| formula | symmetry | method | result |
|---|---|---|---|
| Cs6Au3H2Br | C2/m | r2SCAN+rVV10 | average QTAIM charge of Cs 0.78 e; average QTAIM charge of Au -0.78 e; average QTAIM charge of H -0.76 e; average QTAIM charge of Br -0.82 e |
| VAlAsO | P4/nmm | HSE06 | computed band-gap energy 0.00 eV |
| LaYPt2Ga2 | P-3m1 | r2SCAN | second-order elastic constant C11 178 GPa; second-order elastic constant C12 115 GPa; second-order elastic constant C13 75.3 GPa; second-order elastic constant C33 98.0 GPa; second-order elastic constant C44 27.7 GPa; second-order elastic constant C14 7.3 GPa |
| YbTi2Al20 | Fd-3m | r2SCAN | Fermi-level density of states 0.35 per eV per atom |